SevenNet-0 (machine-learned potential) gives Bi2Sc4InGaN8 (Cmmm, #65) an arithmetic mean of the Voigt and Reuss shear moduli of 84.40 GPa and a Young's modulus (Voigt–Reuss–Hill average) of 219.6 GPa.

PBEsol predicts that CsCaI2Br (Pmmm, #47) has a lattice constant a of 4.471 Å, a cell parameter along the b axis of 5.548 Å, a c of 8.243 Å, a density of 4.116 g/cm³, an avg. NN distance rNN of 3.172 Å and a shortest Br–neighbor distance in the first coordination shell of 2.774 Å. When CsCaI2Br (phase not stated) is measured, the density is 3.9 g/cm³ (single crystal, Eu-doped).

PBE predicts that Sc2Hf5ZrN2 (Amm2, #38) (-2.25% (100) biaxial strain) has a mean atomic volume of 18 A^3/atom.

PBEsol predicts that PtRhCu2 (R3m, #160) (same cell size and shape as PtNiCu2) has an average DOS within approximately ±0.2 eV of the Fermi level of 1.001 states/eV per atom and a Fermi velocity averaged over the Fermi surface of 3.548 10⁵ m/s.

MACE-MPA-0 (machine-learned potential) predicts that ordered Li0.25Na1.75O (C2/m, #12) has a mean atomic volume of 16 A^3/atom.

RPBE predicts that Zr3Ta2Si3 (P6_3/mcm, #193) has an average DOS within approximately ±0.4 eV of the Fermi level of 0.555 states/eV per atom.

GLLB-SC gives antifluorite beryllium carbide (+3% uniaxial strain parallel to [110]) a computed minimum direct energy gap of 5.026 eV.

LDA gives HfTi2VO8 (P2, #3) (-2% uniaxial strain parallel to [010]) a mean atomic volume of 11 A^3/atom.